First-principles data

- Si1 Ta1 Zr1 (space group P6̄2m): rev-vdW-DF2 density of states within about 0.2 eV of the Fermi level 0.939 states/eV per atom